[r²SCAN+D4] tetragonal CsAuCl3 perovskite (I4/mmm): lattice parameter a = 7.403 Å, cell parameter along the c axis = 10.904 Å [expt.: a = 7.495, c = 10.88 Å (tetragonal distorted perovskite, powder X-ray diffraction)]
[B3LYP] dysprosium gallium garnet (Dy3Ga5O12): formation energy per atom = -2.8 eV/atom